Simulation summary

Compound, System, Functional, Remark, Mo-H bond length (charge state 0) [Å], Harmonic Mo-H stretch wavenumber (charge state 0) [cm-1], Anharmonic Mo-H stretch wavenumber (charge state 0) [cm-1], Harmonic Mo-D stretch wavenumber (charge state 0) [cm-1], Anharmonic Mo-D stretch wavenumber (charge state 0) [cm-1]
an S vacancy with added 2 H near the interface of amorphous SiO2 on monolayer MoS2, 1.5 Å into the monolayer MoS2 from interface 1, r²SCAN+rVV10, one site in one model; this method missed its lab check, 1.686, 1886, 1821, 1341, 1308